DFT results

Compound  Symmetry  Case  Theory  Theoretical minimum vertical band gap [eV]
trigonal SrCeO₃  P3m1, No. 156  +2.4% biaxial strain in the (0001) plane  PBE+D3  1.808
scheelite CaWO₄  -  -1% biaxial strain in the (001) plane  PBE  4.021